formula	space group	case	theory	remark	result
hydroxylated m-HfO2(-111) surface (OH coverage: 2.3 nm⁻² terminal, 2.3 nm⁻² bridging)	-	band of the O-H stretch of OH bonded to Hf (one mode per cell) at the reacting site before the step O-H* + Si2Cl6 → O-Si(SiCl3)Cl2* + HCl (SiCl3 = trichlorosilyl), slab model with a cell area of 1.3 nm²	rev-vdW-DF2	not checked against measurements	IR band intensity per simulation cell (electric field along the surface normal) 12 km/mol
cubic PtAl2	Fm-3m	C bound to the Al vacancy	PBEsol on rescaled r2SCAN geometries	not checked against measurements; the lowest interstitial has a host atom off its site, which may take a high barrier to reach; in the undisturbed crystal it would dissolve less, bind to vacancies more strongly and perhaps move faster	log10 of the vacancy-to-host-atom ratio at which half of the carbon is trapped at 100 °C -7.0; log10 of the vacancy-to-host-atom ratio at which half of the carbon is trapped at 400 °C -3.7; log10 of the vacancy-to-host-atom ratio at which half of the carbon is trapped at 800 °C -2.2
a free-standing (011) film of 8 cation layers cut from polar orthorhombic (Pca21) Hf0.5Zr0.5O2	-	polar axis c, Hf and Zr in alternate planes, with 4 H2O taken up on each face and 1 × (H⁺ taken off on the positive face and H⁺ added on the negative face) per 37 Å² cell	one-shot HSE06 on r2SCAN+rVV10 orbitals and geometries	not checked against measurements; some molecules are loosely bound and turn easily; sensitive to the arrangement of H; the k-mesh can miss a band edge	E_ea relative to the bulk conduction-band edge (positively polarised face) 1.51 eV; electron affinity χ of the negatively poled surface, referenced to the bulk conduction band minimum 1.32 eV
4H-SiC	-	Si-site Be complexed with Si-site P, 4H polytype, charge 0, C1 symmetry, atom: the defect's P, with 4 C as neighbours	r2SCAN meta-GGA	-	highest single-atom vibrational wavenumber with all other atoms frozen 534 cm^-1; second-highest vibrational wavenumber from the single-atom partial Hessian (all other atoms frozen) 514 cm^-1; Einstein-oscillator wavenumber ν̃_E for one atom vibrating along its axis of smallest force constant in an otherwise rigid lattice 496 cm^-1
cluster of 4 iron atoms on the otherwise adsorbate-free (110) face of rutile TiO2	-	lowest-energy geometry found, no chemical reaction with the support	HSE06+D3(BJ)//r2SCAN+rVV10	the same calculation in r2SCAN+rVV10 missed its lab check; the program warned about an electronic state; depends on the slab's thickness	energy gain per atom on clustering of isolated adatoms (positive if clustering is favourable) 0.29 eV; mean adsorption energy per atom relative to free atoms (positive = exothermic) 2.34 eV; binding energy relative to separate adsorbed clusters of 2 and 2 atoms (positive if bound) -0.64 eV
H interstitial near the amorphous Al2O3/monolayer MoS2 interface	-	0.4 Å into the monolayer MoS2 from interface 2, bonded to 1 S at charge +1, bonded to 1 S at charge -1	HSE06+D3(BJ)	one site in one model; this method missed its lab check; includes rebonding	vertical transition level ε_v(0 → +1) above the monolayer MoS2 valence band maximum 0.67 eV; Franck-Condon relaxation energy in charge state +1 after the vertical transition from 0 0.94 eV; offset ΔQ of the potential energy minima in the configuration coordinate diagram, +1/0 3.6 amu^½ Å
reaction Ru(CH2CHCHCH2)(PhEt)* → Ru(cyclo[C(CHCH3)CHCHCHCHCH])(CH2CHCHCH2)* + H* on Ru(0001) precovered with 10.1 H per nm²	-	1.59 nm² cell, PhEt: ethylbenzene	optB88-vdW//rev-vdW-DF2	the same calculation in rev-vdW-DF2 missed its lab check on clean surfaces' barriers; an adsorbate's ring lies on the surface, and has nearly left its metal; the search may have missed a lower arrangement of the layer	transition-state energy relative to the adsorbed reactant 0.56 eV
In2O3 in the amorphous phase	-	In atom (bonded to 6 O at 2.10 to 2.29 Å) (the higher in coupling of 2 such), pristine, quenched model 7	r2SCAN with semicore states	such values missed their lab check, which had only other elements; a learned potential made the glass	nuclear quadrupole interaction constant C_Q(¹¹⁵In) 285 MHz
OH-terminated α-cristobalite SiO2(101) with 4.9 single Si-OH groups per nm²	-	band of the umbrella of CH3 bonded to C (one mode per cell) at the reacting site after the step O-SiMe3* + ZnEt2 → O-ZnEt* + SiMe3Et (earlier: SiMe3(NMe2) binds at O-H and loses NMe2 as HNMe2), slab model with a cell area of 1.6 nm²	DFT (PBEsol)	not checked against measurements; the product may have lower forms; rough, from few k-points	I_IR per cell (in-plane, x + y) 0.4 km/mol
a-SiBCN containing 8 at.% H (Si28B24N54C8H10 cell)	-	reaction B-N + CH3OH → B-OCH3 + H-N of one molecule with one B-N bond, one scissile bond of 1.45 Å picked for a low-energy TS, attacked B centre bearing 3 N, departing N bearing 1 H and 2 B at 104° and 118° to the scissile bond	PBE0-D3(BJ) on r2SCAN+rVV10 geometries	the glass is a bond-switching model; this glass's gap and easiest reactions may be those of defects; the attacked bond doesn't fully break	calculated HOMO–LUMO gap of the transition-state cell at Γ 4.46 eV; calculated product-state energy gap of the cell at the Gamma point 4.11 eV
cubic CuPd	Pm-3m	[100] tensile deformation with full transverse and shear relaxation	r2SCAN meta-GGA	past the first instability in r2SCAN	effective elastic modulus of the slowest sound wave at tensile strain ε = 3.1% 12.4 GPa; effective elastic modulus of the slowest sound wave at tensile strain ε = 3.8% 10.6 GPa; effective elastic modulus of the slowest sound wave at tensile strain ε = 4.4% 9.2 GPa; effective elastic modulus of the slowest sound wave at tensile strain ε = 5.6% 7.3 GPa
Ta(110) with 0.8 F per nm² on its terrace	-	etch step *TaOF + *F → TaOF2(g) (the Ta is an adatom, and takes F from the terrace), 1.23 nm² cell	transition-state theory on RPBE//r2SCAN+rVV10	not checked against measurements; a higher saddle may lie on the way; its electronic state is in doubt; the products lie above the transition state	log10 of the rate constant for crossing the barrier (in s⁻¹) at 25 °C 0.4; log10 of the rate constant for crossing the barrier (in s⁻¹) at 250 °C 5.7; log10 of the rate constant for crossing the barrier (in s⁻¹) at 600 °C 8.5
hydroxyl-covered wurtzite-type ZnO(0001) bearing 5.6 bridge-bonded OH groups per square nanometer	-	Si atom (in Cl2HSi; bonded to H and 2 Cl, and to O of the surface) of reacted SiHCl3 (split into Cl2HSi (on O) and Cl (on Zn)), surface concentration Γ = 0.92 nm⁻²	HSE06 ΔSCF on r2SCAN+rVV10 geometries	not checked against measurements; the slab has an unscreened polarization field; other products may be lower	Si 2p3/2 BE relative to that of Si coordinated to H and 3 Cl in SiHCl3 vapor -3.76 eV
SiH4 adsorbed on the Ru/Si-terminated (110) facet of RuSi with CsCl-type structure at an O precoverage of 13.4 per nm²	-	periodic surface cell of 0.97 square nanometres	optB88-vdW//rev-vdW-DF2	the same calculation in rev-vdW-DF2 missed its lab check on clean surfaces; the surface itself rearranges; the layer rearranges into a lower form than its reference; it may split as it lands; may include a further rebuilding of the surface	adsorption energy E_ads (negative = bound) -0.31 eV
SiH2I* on Si-terminated PtSi(011) (b < a < c) at a preadsorbed Pt coverage of 17.7 nm⁻²	-	periodic surface cell of 1.58 square nanometres	r2SCAN+rVV10//rev-vdW-DF2	the same calculation in rev-vdW-DF2 missed its lab check on clean surfaces; the surface itself rearranges; an adsorbed state may be short-lived	formation energy relative to SiH4(g), HI(g) and H2(g) -2.61 eV; change in adsorption energy relative to the clean surface (positive = weaker binding) -0.62 eV
ligand redistribution InCl3(g) + SiH2I2(g) → InCl2I(g) + SiH2ClI(g)	-	-	CCSD(T)//ωB97X-D3(BJ)	not checked against measurements; its basis overbinds saddles with such heavy atoms, so the barrier is probably too low	singlet TS enthalpy relative to isolated reactants (T = 298 K) 19.3 kJ mol⁻¹
reaction Pt(CH3)(cod)* → Pt(cod)* + CH3* on Pt(111)	-	cod: 1,5-cyclooctadiene	rev-vdW-DF2	this method puts whole depositions too far uphill	energy change of the surface reaction, each species adsorbed on its own -0.84 eV
heavily doped AlP (F-43m) with 3.12% substitution of P by Ge ([Ge] = 7.6×10²⁰ cm⁻³)	-	neutral dopants in a periodic supercell, lattice constants fixed at the undoped r2SCAN values, -43m site symmetry, without SOC	r2SCAN meta-GGA	not checked against measurements; another form is close in energy, and other methods may prefer it; its carriers are neither clearly free nor bound; the valence band edge is ill-defined	calculated centre of gravity of the majority-spin impurity band in the band gap above the top of the valence band 0.11 eV; calculated in-gap impurity band minimum above the VBM (majority spin) -0.04 eV; calculated height of the majority-spin in-gap dopant band top above the VB edge 0.25 eV; fractional occupation of the majority-spin impurity band in the band gap 99 %; Ge character of the majority-spin in-gap impurity band 25 %; combined contribution of the sites adjacent to the Ge dopant to the spin-majority defect band in the gap 12 %
amorphous indium gallium zinc oxide with an atomic ratio of In:Ga:Zn = 1:4:1	-	O atom (bonded to 1 In and 2 Ga; 3.00 Å from the defect) at an O vacancy (charge +2; the missing O was bonded to 2 Ga and 1 Zn; nearest metals Ga at 2.3 Å, Zn at 2.4 Å, Ga at 2.6 Å, Ga at 3.5 Å and Ga at 3.6 Å)	LAK on r2SCAN geometries	such values missed their lab check; a learned potential made the glass	¹⁷O quadrupole coupling C_Q (eQV_zz/h) 4.44 MHz
shorted capacitor of tetragonal (P4mm) BaTiO3 (001) on SrO-ended SrRuO3(001) and under TiN(001)	-	17 cation planes thick, ending in TiO2, cubic perovskite SrRuO3 and rock-salt TiN strained to fit the film, abrupt single-domain model, polarized away from the top interface	r2SCAN+rVV10	not checked against measurements	mean bulk cation–anion polar displacement along the out-of-plane direction 0.14 Å
beta-Ga2O3	-	Ga-site Sn complexed with the O self-interstitial, charge 0, spin 1/2, on the Ga site with 6 O at a mean 2.00 Å, about C1 symmetry, nucleus: Sn with 7 O at 2.04 to 2.20 Å, part of the defect, 2.2 Å from the atom with the most spin	HSE06 hybrid DFT	this charge is never the stable one; the isotropic part lacks core polarization	smallest-magnitude principal value of the ¹¹⁹Sn hyperfine tensor 364 MHz; intermediate-magnitude principal component of the tin-119 hyperfine interaction 370 MHz; largest-magnitude principal value of the ¹¹⁹Sn hyperfine tensor 405 MHz
an extra B atom in amorphous W36Si14N50	-	relaxed from the largest voids, mean over sites	r2SCAN meta-GGA	a learned potential made the glass	Bader charge of B at rest 1.05 e; Bader volume of B at rest 5.1 Å^3; local magnetic moment of B in the relaxed position 0 Bohr magnetons; shortest B–X distance (X = any atom), relaxed geometry 1.58 Å
the gas-phase protolysis Sc(Me-amd)Cp2 + HI → Sc(Me-amd)CpI + CpH	-	Me-amd: N,N'-dimethylacetamidinate	transition-state theory with Eckart tunneling on ωB97M-V//ωB97X-D3(BJ)	this method missed its lab check on rates	log10 k_HPL at 100 °C (k in cm³/molecule/s) -20.9; log10 k_HPL at 200 °C (k in cm³/molecule/s) -19.6; log10 k_HPL at 300 °C (k in cm³/molecule/s) -18.7; log10 k_HPL at 400 °C (k in cm³/molecule/s) -18.0
trigonal ZrS2	P-3m1	1T polytype, uniaxial tension along [0001], all other stress components relaxed	r2SCAN+rVV10	-	elastic strain energy per atom under a tensile strain of 12.5% 19.9 meV/atom; elastic strain energy per atom under a tensile strain of 15% 24.9 meV/atom